Ti-Fe-Pd-Sn compound Ti4Fe2Pd3Sn4 (space group P42/nmc, No. 137) by r²SCAN => shear modulus 55 GPa, Young's modulus 144 GPa